Computed values

crystal, symmetry, functional, net spin moment [μB per atom]
Co₂ZrIn, P6₃/mmc, r²SCAN, 0.00
Sc₃Mg₁₂Ag, P4/mmm, r²SCAN, 0.00
NaSc₃Cl₈, R-3m, r²SCAN+rVV10, 0.00
NaCrTi₂O₆, C2/c, r²SCAN+U, 0.00
Ba6MgZn2, Immm, r²SCAN, 0.06
CaCuPdF₆, P4₂nm, r²SCAN+U, 0.00
Ca2HfMoO6, P21/c, r²SCAN+U, 0.00
LaEuI₄, C2/c, r²SCAN+rVV10, 0.00
Nb₂Co₂Al, P4/mbm, r²SCAN, 0.00
Co₂FeSnO₆, R3, r²SCAN+U, 0.20
CeFeH5, Immm, r²SCAN, 0.05
UIr3, Pm-3m, r²SCAN, 0.13
Sc12Co6Te, Im-3, r²SCAN, 0.06
Ti₃PdZn₆, P2₁/m, r²SCAN, 0.00
Ca3PdN, Pmma, r²SCAN, 0.09
Gd₄Ni₁₁In₂₀, C2/m, r²SCAN, 0.00